## a Σ19(116) grain boundary in W with B in hole 2
PET-MAD (a learned potential) results
segregation energy per defect: -3.37 eV
boundary energy: 0.69 J/m²
excess volume: 0.409 Å

## a (10-11) grain boundary in Ru with O for its tight atom
r²SCAN (VASP, on a learned potential's structure, mesh ang: 45) results
segregation energy per defect: -1.35 eV
boundary energy: -1.07 J/m²

## Mo Σ3(111) GB + C_i (site 1, 2× cell)
LDA (VASP, on a learned potential's structure, mesh ang: 32) results
segregation energy per defect: -2.43 eV

## Σ3(111) grain boundary in W with substitutional S at the tight site (2-fold supercell)
r²SCAN (our DFT code, on a learned potential's structure, mesh ang: 24) results
segregation energy per defect: -2.44 eV

## a Σ19(331) grain boundary in Rh with O in hole 1
HSE06 (VASP, on a learned potential's structure, coarse mesh) results
segregation energy per defect: -1.20 eV

## Σ5(210) symmetric tilt grain boundary in Ir with Cl on the large-volume substitutional site
r²SCAN (VASP, on a learned potential's structure, cutoff ev: 450, mesh ang: 32) results
segregation energy per defect: -2.29 eV

## a Σ13(134) grain boundary in Ir with C in hole 3 and F for its roomy atom and N for its tight atom
r²SCAN (our DFT code, on a learned potential's structure, coarse mesh) results
segregation energy per defect: -0.74 eV
boundary energy: 0.92 J/m²

## Σ5(210) symmetric tilt grain boundary in Ir with S on the large-volume substitutional site
r²SCAN (VASP, on a learned potential's structure, coarse mesh) results
segregation energy per defect: -2.33 eV

## Σ13(320) boundary in rhodium with sulfur occupying interstice 1 and with silicon and phosphorus replacing the host atoms at the loose and tight sites respectively
r²SCAN (our DFT code, on a learned potential's structure, coarse mesh) results
segregation energy per defect: -1.17 eV
boundary energy: -0.55 J/m²

## Ru grain boundary on (10-13) with interstitial hole 1 occupied by S
r²SCAN (our DFT code, on a learned potential's structure, coarse mesh) results
segregation energy per defect: -0.82 eV

## a (11-22) grain boundary in Ru with C in hole 1 and O in hole 3
r²SCAN (our DFT code, on a learned potential's structure, mesh ang: 32) results
segregation energy per defect: -0.71 eV
boundary energy: -0.16 J/m²

## O-doped Mo Σ3(111) GB (substitution at the open site, 2-fold cell)
HSE06 (our DFT code, on a learned potential's structure, coarse mesh) results
segregation energy per defect: -2.25 eV
boundary energy: 1.38 J/m²